Computed values

tetragonal K2VO(P2O7) (P4bm); r²SCAN+U; largest spin moment within a sphere: 0.71 μB; mean spin splitting in the top 1 eV of filled states: 0.000 eV; mean spin splitting in the bottom 1 eV of empty states: 0.002 eV; best other order less best altermagnet: 0.0 meV per magnetic atom